We ran r2SCAN-D4//ωB97X-D3(BJ) on the gas-phase DEA reaction RuI4 + e⁻ → RuI3 + I⁻ (remark: not checked against measurements; the double hybrid and the other functionals disagree) and found that its thermodynamic threshold (T = 0 K) is -1.15 eV.
When selenium substituting for nitrogen in α-GaN (net charge +1 e) is calculated with PBEsol, the selenium–gallium distance for the 3 closest gallium neighbors is 2.30 Å, the k_stretch(Se–Ga) for the 3 nearest Ga atoms is 9.8 eV/Å², the interatomic distance r(Se–Ga) to the 4th closest Ga atom is 2.33 Å and the spring constant along the line from selenium to the 4th closest gallium atom is 8.3 eV/Å².
When the metal atom (of those within 4 Å) whose 1s level changes most at an O vacancy (charge +2) in amorphous gallium zinc oxide with an atomic Ga:Zn ratio of 1:5 is calculated with HSE06 ΔSCF on r2SCAN geometries (remark: not checked against measurements; a learned potential made the glass; some sites include a lasting rearrangement of the glass), the 1σ spread of the Zn 2p core-level binding-energy shift over 7 sites where that atom is Zn is 0.54 eV.
We ran r²SCAN on the asymmetric 52.2° grain boundary (3 -4 0)/(2 -11 10) (Σ75) in CsCl-type NiAl (remark: may depend on the cell's size) and found that its V_exc per unit area is 0.28 Å, its minimum Al-Al internuclear distance is 2.61 Å, its nearest-neighbor Al-Ni distance (shortest) is 2.27 Å and its minimum Ni-Ni internuclear distance is 2.38 Å.